Calculated properties

| Compound | System | Method | Remark | Result |
|---|---|---|---|---|
| gaseous Sb(NMe2)2⁻ | anion of: bis(dimethylamido)antimony | ωB97M-V//ωB97X-D3(BJ) | - | lowest-energy spin multiplicity 1 |
| surface reaction SiHCl$_3$_ads → SiCl$_3$_ads + H_ads on single-crystal Mo(110) | - | rev-vdW-DF2 | this method missed its lab check; it probably has a faster way to split; the saddle is mainly another motion than the bond's breaking | activation energy (E$_a$) relative to the adsorbed reactant state 0.14 eV; E$_{TS}$ relative to the gas-phase reactant -0.48 eV |